Simulation summary

Compound  Functional  Remark  Bond dissociation energy at 0 K [eV]
the gas-phase dissociation SiO → Si + O  ωB97M-V//ωB97X-D3(BJ)  not checked against measurements  8.25